* MgZn3Se4 (P-43m), P on Zn's site, an ordered alloy: HSE06 shortest P–Se bond length, q = 0 2.42 angstrom, off-centre displacement of the P atom at charge 0 0.63 angstrom, shortest P–Zn bond length, q = -1 2.42 angstrom, off-centre displacement of the P atom at charge -1 0.83 angstrom
* paraguanajuatite (bismuth selenide), phosphorus-for-selenium substitution (P(Se)), at the 6c position, 3 × Bi at ⟨d⟩ = 2.85 Å: DD-RSH-CAM shortest P–Se bond length, q = +5 2.25 angstrom, off-centre displacement of the P atom at charge +5 2.27 angstrom